We ran r²SCAN on cubic CaCrO$_3$ (remark: not the ground state) and found that its E$_{form}$ is -2.6 eV per atom.
We ran HSE on Cd$_2$Ga$_2$Sn$_3$ [P$\bar{1}$] and found that its E$_{form}$ is 0.1 eV per atom.
When CrMnMo$_2$ [Fm$\bar{3}$m] is calculated with r²SCAN, the E$_{form}$ is 0.3 eV per atom.
When Cr$_4$Ir$_4$Ru [Imm2] is calculated with HSE, the E$_{form}$ is 0.5 eV per atom.